the gas-phase dissociative ionization e⁻ + Ti(NCO)(OMe)3 → Ti(OMe)3 + NCO⁺ + 2 e⁻ by ωB97M-V//ωB97X-D3(BJ) (remark: not checked against measurements) → reaction threshold energy from thermochemistry at 0 K 15.88 eV
the gas-phase dissociative ionization e⁻ + SnMe2(OMe)2 → SnMe2(OMe)⁺ + OCH3 + 2 e⁻ by ωB97M-V//ωB97X-D3(BJ) (remark: not checked against measurements) → reaction threshold energy from thermochemistry at 0 K 9.95 eV